Computed values

individual Hf atom on the (100) surface of Ag / RPBE (remark: the same calculation in r2SCAN+rVV10 missed its lab check on barriers) / hopping diffusion barrier in the easiest direction: 0.639 eV / barrier for exchange with a surface atom: 0.147 eV
single adatom of Cr on a one-layer-thick WS2 sheet / rev-vdW-DF2 (remark: the same calculation in r2SCAN+rVV10 missed its lab check on barriers; a closer site of lower spin may have been missed) / hopping diffusion barrier in the easiest direction: 0.197 eV
individual Fe atom on the (111) surface of Rh / DFT-PBEsol (remark: the same calculation in r2SCAN+rVV10 missed its lab check on barriers) / hopping diffusion barrier in the easiest direction: 0.207 eV
lone Bi atom adsorbed on Cl-covered Si(100)-2×1 (two Cl per dimer, one on each Si atom) / rev-vdW-DF2 (remark: the same calculation in r2SCAN+rVV10 missed its lab check on barriers; the adatom is metastable, as it's lower once it enters or rearranges the surface) / hopping diffusion barrier in the easiest direction: 0.032 eV / hopping diffusion barrier in the second easiest direction: 0.050 eV
a single In adatom on bare β-Mo2N(001) / rev-vdW-DF2 (remark: the same calculation in r2SCAN+rVV10 missed its lab check on barriers) / hopping diffusion barrier in the easiest direction: 0.516 eV
individual N atom on the (100) surface of Mo / r2SCAN+rVV10 (remark: this method missed its lab check on barriers; probably depends on the cell's size; the slab's magnetism may be an artefact) / hopping diffusion barrier in the easiest direction: 1.129 eV
single Pt adatom on monolayer h-BN under 1.5% of biaxial tension / DFT-PBEsol (remark: the same calculation in r2SCAN+rVV10 missed its lab check on barriers) / hopping diffusion barrier in the easiest direction: 0.807 eV
single Ti atom adsorbed on Ir(111) at a biaxial strain of −1.5% / DFT-PBEsol (remark: not checked against measurements) / hopping diffusion barrier in the easiest direction: 0.388 eV
Co/Ti(2 ML)/Ta(110) (single adatom, pseudomorphic film) / RPBE (remark: not checked against measurements; functionals disagree on its spin; the added element's arrangement is assumed) / hopping diffusion barrier in the easiest direction: 0.269 eV / barrier for exchange with a surface atom: 0.782 eV
single Au atom adsorbed on Cu(110) at a biaxial strain of −1.5% / r2SCAN+rVV10 (remark: not checked against measurements) / hopping diffusion barrier in the easiest direction: 0.420 eV / hopping diffusion barrier in the second easiest direction: 1.058 eV / barrier for exchange with a surface atom: 0.309 eV
Ni/Au(111) (single adatom, 1.5% biaxial tensile strain) / RPBE (remark: not checked against measurements) / hopping diffusion barrier in the easiest direction: 0.119 eV / barrier for exchange with a surface atom: 0.420 eV
Pd/NiAl(110) (single adatom, bare surface) / RPBE (remark: the same calculation in r2SCAN+rVV10 missed its lab check on barriers) / hopping diffusion barrier in the easiest direction: 0.298 eV
single adatom of H on a one-layer-thick MoSe2 sheet / HSE06//r2SCAN+rVV10 (remark: the same calculation in r2SCAN+rVV10 missed its lab check on barriers) / hopping diffusion barrier in the easiest direction: 1.094 eV
S/GaN(10-10) (single adatom, bare surface) / rev-vdW-DF2 (remark: the same calculation in r2SCAN+rVV10 missed its lab check on barriers; assumes that the spin changes freely along the path) / hopping diffusion barrier in the easiest direction: 1.576 eV
single W adatom on Al(111) with 0.25 ML Ti substituted into the top layer / r2SCAN+rVV10 (remark: not checked against measurements; the added element's arrangement is assumed) / hopping diffusion barrier in the easiest direction: 0.851 eV / barrier for exchange with a surface atom: 1.134 eV
a single Fe adatom on monolayer 1T-PtSe2 / HSE06//r2SCAN+rVV10 (remark: the same calculation in r2SCAN+rVV10 missed its lab check on barriers; the program warned about an electronic state; may depend on the cell and k-mesh) / hopping diffusion barrier in the easiest direction: 0.327 eV